Computed values

Calculations on gaseous SiH(NCO) (name: hydrido(isocyanato)silicon) with binary-encounter-Bethe (BEB) theory on G0W0 levels//ωB97X-D3(BJ) (remark: this method missed its lab check) yield a total electron ionization (EI) cross-section maximum of 8.41 Å².
Calculations on gaseous BH2(CO) (name: carbonyldihydridoboron) with binary-encounter-Bethe (BEB) theory on G0W0 levels//ωB97X-D3(BJ) (remark: this method missed its lab check) yield a total electron ionization (EI) cross-section maximum of 5.65 Å².
With binary-encounter-Bethe (BEB) theory on Hartree-Fock orbitals with an ωB97M-V threshold, we obtain for gaseous SnCl(OEt) (name: chloro(ethoxo)tin) (remark: this method missed its lab check) a total electron ionization (EI) cross-section maximum of 13.7 Å².
Calculations on gaseous BH2(NMe2) (name: (dimethylamino)borane) with binary-encounter-Bethe (BEB) theory on G0W0 levels//ωB97X-D3(BJ) (remark: this method missed its lab check) yield a total electron ionization (EI) cross-section maximum of 10.8 Å².
Calculations on gaseous AsMe2(NEt2) (name: (diethylamino)dimethylarsine) with binary-encounter-Bethe (BEB) theory on Hartree-Fock orbitals with an ωB97M-V threshold (remark: this method missed its lab check) yield a total electron ionization (EI) cross-section maximum of 22.8 Å².
Calculations on gaseous AlMe3(NMe3) (name: trimethyl(trimethylamine)aluminium) with binary-encounter-Bethe (BEB) theory on G0W0 levels//ωB97X-D3(BJ) (remark: this method missed its lab check) yield a total electron ionization (EI) cross-section maximum of 24.9 Å².
With binary-encounter-Bethe (BEB) theory on G0W0 levels//ωB97X-D3(BJ), we obtain for gaseous Ru(CO)3(tBu-dad) (name: tricarbonyl(1,4-di-tert-butyl-1,4-diazabutadiene)ruthenium) (remark: not checked against measurements) a total electron ionization (EI) cross-section maximum of 48.5 Å² and a peak position of the electron-impact ionization cross section of 76 eV.
With binary-encounter-Bethe (BEB) theory on Hartree-Fock orbitals with an ωB97M-V threshold, we obtain for gaseous SiOFBr (name: bromofluorooxosilicon) (remark: this method missed its lab check) a total electron ionization (EI) cross-section maximum of 7.95 Å².
Calculations on gaseous SiH2F(NsBu2) (name: (di-sec-butylamino)fluorosilane) with binary-encounter-Bethe (BEB) theory on G0W0 levels//ωB97X-D3(BJ) (remark: this method missed its lab check) yield a total electron ionization (EI) cross-section maximum of 29.9 Å².
Calculations on gaseous SnH2F (name: fluorodihydridotin) with binary-encounter-Bethe (BEB) theory on G0W0 levels//ωB97X-D3(BJ) (remark: this method missed its lab check) yield a total electron ionization (EI) cross-section maximum of 5.80 Å².
Calculations on gaseous LaH2(NH2) (name: amidodihydridolanthanum) with binary-encounter-Bethe (BEB) theory on G0W0 levels//ωB97X-D3(BJ) (remark: not checked against measurements) yield a total electron ionization (EI) cross-section maximum of 10.8 Å² and a peak position of the electron-impact ionization cross section of 60 eV.
With binary-encounter-Bethe (BEB) theory on G0W0 levels//ωB97X-D3(BJ), we obtain for gaseous SeI3 (name: selenium triiodide) (remark: this method missed its lab check) a total electron ionization (EI) cross-section maximum of 21.8 Å².
With binary-encounter-Bethe (BEB) theory on Hartree-Fock orbitals with an ωB97M-V threshold, we obtain for gaseous Si2H6 (name: disilane) (remark: this method missed its lab check) a total electron ionization (EI) cross-section maximum of 8.89 Å².
With binary-encounter-Bethe (BEB) theory on Hartree-Fock orbitals with an ωB97M-V threshold, we obtain for gaseous SiF2(OSiMe3) (name: difluoro(trimethylsiloxo)silicon) (remark: this method missed its lab check) a total electron ionization (EI) cross-section maximum of 16.3 Å².
Calculations on gaseous AlMe3(NH3) (name: amminetrimethylaluminium) with binary-encounter-Bethe (BEB) theory on Hartree-Fock orbitals with an ωB97M-V threshold (remark: this method missed its lab check) yield a total electron ionization (EI) cross-section maximum of 16.0 Å².
Calculations on gaseous InMe(nBu) (name: butyl(methyl)indium) with binary-encounter-Bethe (BEB) theory on Hartree-Fock orbitals with an ωB97M-V threshold (remark: this method missed its lab check) yield a total electron ionization (EI) cross-section maximum of 18.3 Å².